Relaxed structures from a DFT study of Ta on Si's site at the 90° Shockley partial in Si (Fd-3m)

They can include metastable forms and reference structures, such as a clean host or a free molecule. Learned potentials proposed many of the starting structures, and made any amorphous part.

The defect in the dipole's cell (Si575Ta, charge -1), relaxed in r2SCAN:
576
Lattice="18.8602 -18.9094 0.0129 21.0645 18.9094 -0.0214 0 0 15.3992" pbc="T T T"
Si 19.623 -16.157 0.012
Si 21.813 -15.347 0.016
Si 21.733 -12.988 0.011
Si 17.252 -12.242 0.01
Si 23.92 -12.15 0.01
Si 10.541 -9.887 0.014
Si 17.247 -9.87 0.009
Si 23.913 -9.804 0.006
Si 19.477 -9.07 0.009
Si 19.523 -6.707 0.01
Si 8.264 -5.884 0.008
Si 15.073 -5.91 0.004
Si 21.754 -5.906 0.008
Si 28.39 -5.883 0.017
Si 34.866 -3.727 0.036
Si 15.176 -3.541 0.004
Si 21.866 -3.549 0.011
Si 28.49 -3.529 0.018
Si 3.682 -2.753 0.016
Si 17.451 -2.766 0.006
Si 24.098 -2.743 0.008
Si 17.741 -0.415 0.014
Si 24.322 -0.39 0.008
Si 1.068 0.39 0.02
Si 19.98 0.39 -0.001
Si 20.251 2.74 0.008
Si 26.936 2.738 0.01
Si 7.333 2.796 0
Si 13.737 2.891 0.017
Si 22.495 3.545 0.01
Si 29.241 3.464 0.042
Si 15.948 3.597 0.007
Si 29.319 5.848 0.021
Si 16.014 5.932 0.007
Si 22.61 5.903 0.005
Si 31.581 6.614 0
Si 18.227 6.695 0.003
Si 24.85 6.689 0.008
Si 18.257 9.039 0.005
Si 24.889 9.054 0.002
Si 13.854 9.825 0.012
Si 20.461 9.843 -0.002
Si 27.125 9.836 0.009
Si 20.432 12.197 -0.004
Si 27.105 12.21 -0.003
Si 16.068 12.874 0.016
Si 22.637 12.996 -0.007
Si 22.541 15.353 -0.011
Si 18.121 16.132 -0.016
Si 30.714 -2.769 0.111
Si 3.338 -0.395 0.077
Si 7.625 0.431 0.07
Si 13.857 12.16 0.054
Si 13.346 0.608 0.265
Si 31.404 -0.521 0.618
Si 11.131 0.617 1.257
Si 11.726 -3.431 1.805
Si 33.462 -0.586 1.844
Si 37.636 0.367 1.849
Si 10.569 2.87 1.759
Si 16.283 -16.177 1.919
Si 18.488 -15.365 1.932
Si 18.404 -13.006 1.93
Si 25.02 -12.952 1.921
Si 13.881 -12.285 1.93
Si 20.614 -12.206 1.932
Si 13.888 -9.887 1.925
Si 20.597 -9.848 1.93
Si 27.195 -9.805 1.904
Si 16.128 -9.08 1.936
Si 29.413 -9.079 1.921
Si 9.43 -9.048 1.939
Si 22.808 -9.04 1.932
Si 29.426 -6.756 1.927
Si 16.171 -6.701 1.94
Si 22.852 -6.689 1.93
Si 9.439 -6.641 1.928
Si 18.42 -5.918 1.938
Si 25.07 -5.898 1.921
Si 11.693 -5.832 1.867
Si 18.528 -3.553 1.943
Si 4.837 -3.528 1.944
Si 25.176 -3.547 1.921
Si 33.819 -2.895 1.95
Si 20.78 -2.758 1.936
Si 27.398 -2.767 1.937
Si 14.065 -2.709 1.91
Si 21.005 -0.402 1.946
Si 27.606 -0.41 1.88
Si 23.247 0.407 1.926
Si 16.961 2.746 1.937
Si 4.065 2.765 1.93
Si 23.583 2.754 1.94
Si 32.715 3.327 1.905
Si 19.186 3.535 1.937
Si 6.217 3.614 1.903
Si 12.704 3.73 1.921
Si 32.708 5.756 1.911
Si 19.296 5.889 1.93
Si 25.963 5.897 1.937
Si 12.73 6.039 1.928
Si 14.946 6.734 1.929
Si 21.516 6.694 1.93
Si 8.339 6.779 1.86
Si 28.259 9.042 1.937
Si 14.959 9.062 1.936
Si 21.558 9.054 1.926
Si 17.17 9.813 1.938
Si 23.78 9.852 1.925
Si 17.152 12.144 1.95
Si 23.76 12.216 1.922
Si 19.326 12.984 1.922
Si 25.982 13.016 1.922
Si 19.225 15.336 1.912
Si 21.404 16.146 1.91
Si 21.035 18.498 1.895
Si 31.617 -5.985 2
Si 7.062 -2.703 1.955
Si 14.528 -0.378 2.011
Si 4.47 0.417 1.997
Si 16.748 0.391 1.965
Si 30.354 2.645 1.984
Si 25.862 3.53 1.95
Si 28.227 6.648 1.96
Si 31.642 -3.654 2.053
Si 6.785 -0.336 2.105
Si 29.84 0.321 2.174
Si 11.23 -0.342 3.466
Si 9.458 3.689 3.695
Si 26.093 -9.061 3.837
Si 12.778 -9.046 3.843
Si 26.11 -6.732 3.848
Si 12.798 -6.643 3.823
Si 28.325 -6.025 3.847
Si 28.363 -3.717 3.849
Si 24.105 -2.752 3.846
Si 10.665 -2.651 3.753
Si 24.314 -0.397 3.837
Si 36.655 -0.416 3.818
Si 34.399 0.346 3.773
Si 1.068 0.398 3.827
Si 26.54 0.375 3.795
Si 33.988 2.692 3.825
Si 13.676 2.781 3.829
Si 36.205 3.522 3.828
Si 9.444 6.015 3.763
Si 31.606 6.616 3.843
Si 11.638 6.778 3.849
Si 24.905 9.076 3.85
Si 20.427 12.19 3.846
Si 27.148 12.265 3.844
Si 22.628 12.991 3.844
Si 22.527 15.348 3.836
Si 18.142 16.138 3.847
Si 19.624 -16.151 3.86
Si 21.813 -15.346 3.866
Si 15.061 -13.022 3.852
Si 21.723 -12.994 3.859
Si 17.283 -12.221 3.858
Si 23.917 -12.192 3.855
Si 10.548 -9.885 3.856
Si 17.266 -9.856 3.856
Si 23.893 -9.847 3.854
Si 19.492 -9.064 3.857
Si 19.535 -6.703 3.856
Si 15.062 -5.881 3.864
Si 21.762 -5.904 3.855
Si 8.328 -5.803 3.862
Si 34.863 -3.638 3.885
Si 15.136 -3.503 3.872
Si 21.875 -3.549 3.853
Si 8.315 -3.386 3.853
Si 3.659 -2.757 3.859
Si 17.432 -2.753 3.872
Si 3.311 -0.4 3.859
Si 17.71 -0.401 3.937
Si 13.429 0.422 3.904
Si 19.972 0.391 3.901
Si 20.256 2.741 3.865
Si 26.975 2.709 3.876
Si 7.283 2.898 3.857
Si 29.314 3.418 3.945
Si 15.894 3.545 3.856
Si 22.499 3.548 3.862
Si 29.348 5.82 3.897
Si 15.989 5.896 3.854
Si 22.617 5.91 3.855
Si 18.209 6.667 3.856
Si 24.858 6.704 3.855
Si 18.249 9.012 3.856
Si 11.643 9.099 3.854
Si 13.863 9.817 3.865
Si 20.45 9.834 3.85
Si 27.145 9.876 3.85
Si 13.861 12.14 3.885
Si 16.048 12.934 3.867
Si 30.505 -2.869 3.978
Si 7.691 0.607 4.124
Si 29.948 -0.611 4.412
Si 9.897 0.609 5.123
Si 27.755 -0.592 5.526
Si 10.434 2.855 5.627
Si 11.716 -3.44 5.739
Si 33.488 -0.431 5.732
Si 37.743 0.4 5.738
Si 8.349 6.754 5.714
Si 16.293 -16.158 5.789
Si 18.499 -15.36 5.793
Si 18.408 -13.001 5.79
Si 25.013 -12.941 5.796
Si 13.94 -12.218 5.781
Si 20.617 -12.208 5.789
Si 20.593 -9.851 5.787
Si 13.919 -9.841 5.769
Si 27.197 -9.821 5.759
Si 9.434 -9.054 5.784
Si 16.155 -9.056 5.781
Si 22.802 -9.054 5.78
Si 29.403 -9.056 5.79
Si 9.44 -6.651 5.783
Si 16.193 -6.688 5.779
Si 22.836 -6.706 5.783
Si 29.413 -6.733 5.795
Si 31.623 -6.005 5.816
Si 18.44 -5.91 5.783
Si 25.048 -5.929 5.776
Si 11.688 -5.839 5.763
Si 18.553 -3.552 5.784
Si 25.125 -3.591 5.778
Si 4.82 -3.538 5.778
Si 27.338 -2.876 5.759
Si 20.809 -2.755 5.785
Si 33.74 -2.803 5.772
Si 7.03 -2.702 5.769
Si 14.025 -2.703 5.821
Si 21.081 -0.405 5.801
Si 4.291 0.407 5.822
Si 23.324 0.402 5.789
Si 16.942 2.742 5.788
Si 30.635 2.679 5.846
Si 4.058 2.773 5.783
Si 23.595 2.755 5.783
Si 19.177 3.526 5.784
Si 25.865 3.534 5.78
Si 32.861 3.502 5.779
Si 6.219 3.632 5.801
Si 12.648 3.586 5.755
Si 12.695 5.934 5.763
Si 19.292 5.88 5.78
Si 25.966 5.901 5.777
Si 32.782 5.874 5.77
Si 14.913 6.687 5.777
Si 21.513 6.69 5.778
Si 28.222 6.677 5.786
Si 14.944 9.024 5.784
Si 21.556 9.05 5.774
Si 28.256 9.06 5.774
Si 17.155 9.797 5.775
Si 23.777 9.847 5.773
Si 17.145 12.136 5.772
Si 23.755 12.21 5.767
Si 19.324 12.98 5.771
Si 25.974 13.008 5.765
Si 19.245 15.336 5.767
Si 21.424 16.148 5.769
Si 21.128 18.512 5.763
Si 31.611 -3.685 5.854
Si 6.509 -0.369 5.882
Si 16.583 0.399 5.859
Si 14.261 -0.34 5.953
Si 31.29 0.37 6.023
Si 9.805 -0.373 7.309
Si 10.413 -2.681 7.595
Si 26.821 0.344 7.567
Si 9.453 3.681 7.588
Si 9.434 6.006 7.643
Si 19.619 -16.153 7.729
Si 21.81 -15.35 7.725
Si 15.064 -13.011 7.717
Si 21.728 -12.991 7.717
Si 17.286 -12.212 7.719
Si 23.915 -12.158 7.715
Si 10.553 -9.872 7.714
Si 17.266 -9.845 7.714
Si 23.902 -9.815 7.71
Si 12.79 -9.062 7.697
Si 19.493 -9.055 7.714
Si 26.11 -9.028 7.687
Si 12.823 -6.675 7.675
Si 19.538 -6.693 7.715
Si 26.145 -6.687 7.702
Si 8.265 -5.883 7.706
Si 15.081 -5.904 7.707
Si 21.769 -5.897 7.713
Si 28.358 -5.92 7.719
Si 28.417 -3.577 7.721
Si 34.847 -3.65 7.664
Si 8.189 -3.508 7.697
Si 15.182 -3.536 7.707
Si 21.888 -3.538 7.717
Si 17.46 -2.763 7.71
Si 3.686 -2.749 7.723
Si 24.13 -2.742 7.71
Si 17.753 -0.413 7.72
Si 24.49 -0.4 7.656
Si 36.732 -0.415 7.676
Si 19.999 0.387 7.711
Si 34.522 0.361 7.653
Si 20.256 2.738 7.708
Si 27.022 2.71 7.662
Si 34.005 2.694 7.716
Si 7.328 2.795 7.701
Si 13.732 2.891 7.717
Si 22.5 3.542 7.705
Si 29.325 3.464 7.692
Si 36.215 3.532 7.711
Si 15.942 3.599 7.708
Si 16.01 5.934 7.706
Si 22.611 5.901 7.702
Si 29.355 5.852 7.691
Si 31.612 6.635 7.697
Si 18.225 6.691 7.701
Si 24.852 6.689 7.699
Si 11.638 6.751 7.684
Si 18.259 9.031 7.697
Si 11.643 9.077 7.692
Si 24.891 9.055 7.697
Si 13.859 9.81 7.708
Si 20.46 9.845 7.698
Si 27.124 9.845 7.698
Si 13.854 12.137 7.722
Si 20.436 12.2 7.695
Si 27.104 12.217 7.692
Si 16.046 12.925 7.679
Si 22.639 13 7.695
Si 22.546 15.358 7.697
Si 18.131 16.131 7.681
Si 30.635 -2.871 7.81
Si 3.337 -0.393 7.797
Si 1.067 0.394 7.763
Si 7.618 0.431 7.77
Si 13.339 0.608 7.966
Si 31.215 -0.62 8.159
Si 11.124 0.617 8.957
Si 33.327 -0.605 9.4
Si 11.726 -3.429 9.505
Si 10.567 2.87 9.46
Si 18.403 -13.007 9.646
Si 25.02 -12.95 9.625
Si 13.887 -12.274 9.642
Si 20.614 -12.204 9.642
Si 13.894 -9.878 9.632
Si 20.601 -9.846 9.638
Si 27.193 -9.803 9.61
Si 16.133 -9.074 9.642
Si 29.406 -9.068 9.632
Si 9.432 -9.044 9.638
Si 22.813 -9.035 9.639
Si 16.178 -6.695 9.644
Si 22.861 -6.682 9.639
Si 29.416 -6.742 9.641
Si 9.44 -6.639 9.627
Si 18.428 -5.912 9.641
Si 25.082 -5.886 9.632
Si 11.693 -5.83 9.569
Si 4.838 -3.529 9.649
Si 18.542 -3.547 9.646
Si 25.196 -3.533 9.642
Si 33.799 -2.896 9.594
Si 20.8 -2.753 9.64
Si 14.064 -2.708 9.609
Si 21.082 -0.402 9.63
Si 27.692 -0.397 9.624
Si 23.368 0.391 9.594
Si 16.96 2.748 9.636
Si 23.612 2.746 9.615
Si 4.066 2.765 9.638
Si 32.733 3.36 9.645
Si 19.187 3.536 9.633
Si 25.891 3.51 9.599
Si 6.217 3.615 9.607
Si 12.702 3.73 9.622
Si 32.717 5.779 9.625
Si 19.296 5.889 9.627
Si 25.975 5.884 9.61
Si 12.729 6.038 9.629
Si 14.946 6.733 9.632
Si 21.517 6.694 9.625
Si 28.23 6.662 9.622
Si 8.338 6.781 9.565
Si 14.96 9.059 9.636
Si 21.559 9.053 9.623
Si 28.258 9.051 9.618
Si 17.168 9.816 9.616
Si 23.781 9.851 9.622
Si 17.148 12.149 9.601
Si 23.761 12.214 9.622
Si 19.324 12.984 9.617
Si 25.983 13.015 9.622
Si 19.223 15.335 9.613
Si 21.402 16.146 9.618
Si 16.279 -16.183 9.665
Si 18.485 -15.366 9.655
Si 31.628 -6.042 9.678
Si 31.654 -3.732 9.715
Si 7.062 -2.703 9.657
Si 27.423 -2.748 9.658
Si 14.527 -0.378 9.709
Si 4.475 0.418 9.709
Si 16.746 0.394 9.661
Si 29.916 0.401 9.743
Si 37.622 0.36 9.683
Si 30.378 2.714 9.669
Si 21.029 18.498 9.652
Si 6.788 -0.336 9.81
Si 11.231 -0.343 11.165
Si 9.46 3.689 11.396
Si 12.772 -9.047 11.547
Si 26.118 -9.018 11.543
Si 12.797 -6.644 11.525
Si 34.87 -3.696 11.518
Si 10.664 -2.652 11.453
Si 36.391 -0.451 11.542
Si 13.678 2.78 11.527
Si 22.512 3.541 11.542
Si 22.622 5.904 11.545
Si 9.446 6.015 11.464
Si 31.589 6.621 11.548
Si 24.866 6.692 11.538
Si 18.246 9.021 11.545
Si 24.908 9.067 11.541
Si 20.45 9.832 11.548
Si 27.147 9.868 11.545
Si 20.422 12.187 11.544
Si 27.149 12.258 11.542
Si 16.064 12.894 11.532
Si 22.626 12.986 11.543
Si 22.522 15.342 11.541
Si 18.126 16.146 11.538
Si 19.631 -16.152 11.573
Si 21.818 -15.339 11.572
Si 15.014 -13.087 11.565
Si 21.733 -12.984 11.565
Si 17.245 -12.256 11.566
Si 23.928 -12.173 11.559
Si 10.544 -9.883 11.56
Si 17.249 -9.882 11.562
Si 23.914 -9.822 11.559
Si 19.48 -9.075 11.561
Si 19.534 -6.71 11.56
Si 26.156 -6.675 11.559
Si 15.059 -5.882 11.564
Si 21.765 -5.901 11.561
Si 28.374 -5.914 11.567
Si 8.327 -5.805 11.562
Si 28.457 -3.57 11.593
Si 15.136 -3.503 11.57
Si 21.888 -3.544 11.561
Si 8.315 -3.389 11.554
Si 3.656 -2.762 11.564
Si 17.432 -2.752 11.568
Si 30.66 -2.786 11.624
Si 24.125 -2.737 11.561
Si 3.319 -0.404 11.573
Si 17.723 -0.401 11.62
Si 24.386 -0.387 11.554
Si 1.079 0.396 11.557
Si 13.428 0.422 11.601
Si 19.993 0.389 11.571
Si 26.637 0.403 11.555
Si 33.873 2.528 11.574
Si 20.265 2.741 11.554
Si 26.957 2.747 11.559
Si 7.288 2.898 11.558
Si 36.109 3.436 11.553
Si 15.896 3.547 11.556
Si 29.254 3.494 11.601
Si 15.991 5.898 11.555
Si 29.324 5.868 11.568
Si 18.209 6.674 11.551
Si 11.639 6.778 11.551
Si 11.643 9.099 11.554
Si 13.864 9.808 11.571
Si 13.874 12.129 11.577
Si 30.808 -0.425 11.687
Si 33.897 0.091 11.669
Si 7.701 0.608 11.824
Si 9.904 0.609 12.825
Si 10.439 2.854 13.327
Si 11.716 -3.441 13.438
Si 37.633 0.341 13.404
Si 8.36 6.77 13.413
Si 21.064 18.499 13.447
Si 16.26 -16.206 13.482
Si 18.469 -15.38 13.49
Si 18.395 -13.019 13.488
Si 25.025 -12.93 13.495
Si 13.868 -12.289 13.481
Si 20.608 -12.211 13.488
Si 13.885 -9.891 13.468
Si 20.595 -9.851 13.486
Si 27.215 -9.799 13.458
Si 9.428 -9.055 13.486
Si 16.126 -9.087 13.481
Si 22.809 -9.039 13.481
Si 29.423 -9.027 13.487
Si 9.437 -6.652 13.484
Si 16.176 -6.71 13.477
Si 22.856 -6.685 13.485
Si 29.449 -6.69 13.495
Si 31.676 -5.979 13.52
Si 18.425 -5.923 13.481
Si 25.075 -5.882 13.482
Si 11.685 -5.84 13.462
Si 18.542 -3.561 13.48
Si 4.821 -3.547 13.478
Si 25.183 -3.532 13.491
Si 33.949 -2.873 13.48
Si 20.795 -2.758 13.48
Si 7.031 -2.706 13.469
Si 14.024 -2.703 13.518
Si 27.408 -2.748 13.504
Si 21.063 -0.406 13.484
Si 27.681 -0.408 13.498
Si 4.312 0.411 13.52
Si 16.589 0.399 13.546
Si 23.296 0.407 13.468
Si 30.351 2.63 13.523
Si 16.949 2.742 13.484
Si 4.072 2.778 13.482
Si 23.581 2.758 13.48
Si 32.693 3.355 13.483
Si 19.184 3.529 13.476
Si 25.845 3.546 13.48
Si 6.229 3.64 13.5
Si 12.653 3.584 13.454
Si 32.693 5.77 13.474
Si 12.7 5.93 13.46
Si 19.294 5.887 13.476
Si 25.955 5.909 13.477
Si 14.915 6.688 13.481
Si 21.519 6.686 13.472
Si 28.212 6.677 13.491
Si 14.945 9.027 13.492
Si 21.557 9.046 13.471
Si 28.25 9.057 13.478
Si 17.157 9.795 13.473
Si 23.781 9.838 13.469
Si 17.143 12.132 13.47
Si 23.755 12.202 13.465
Si 19.32 12.976 13.469
Si 25.975 12.998 13.466
Si 19.22 15.329 13.462
Si 21.404 16.142 13.465
Si 31.689 -3.637 13.559
Ta 32.346 -0.95 13.634
Si 6.522 -0.372 13.581
Si 14.265 -0.34 13.647
Si 29.908 0.293 13.693
Si 9.811 -0.373 15.01
Si 34.217 0.157 15.162
Si 10.414 -2.682 15.295
Si 36.547 -0.438 15.31
Si 9.457 3.682 15.286
Si 9.438 6.006 15.339
Si 15.024 -13.067 15.403
Si 12.777 -9.075 15.393
Si 26.123 -9.01 15.382
Si 12.817 -6.684 15.372
Si 26.171 -6.664 15.397
Si 8.19 -3.509 15.396
Si 26.56 0.397 15.373
Si 33.922 2.549 15.368
Si 36.136 3.463 15.383
Si 11.643 6.748 15.378
Si 11.648 9.072 15.385
